Computed values

Crystal & Space group & Case & Functional & Result \\
\hline
CuAu-ordered InGaP2 & P-4m2 & +1.5% biaxial strain in the (001) plane & DFT (PBEsol) & elastic stiffness constant C$_{33}$ 102.5 GPa; elastic stiffness constant C$_{44}$ 52.26 GPa; total energy per atom referenced to zero strain 2.989 meV atom⁻¹; mean in-plane stress σ$_{∥}$ (positive = tensile) 1.493 GPa; Voigt-Reuss-Hill Poisson ratio ν$_{VRH}$ 0.261; isotropic aggregate V$_{P}$ 5.252 km/s \\
1T-SnSSe & - & - & SevenNet-l3i5+D3(BJ) (machine-learned potential) & V/N 24 Å³ per atom \\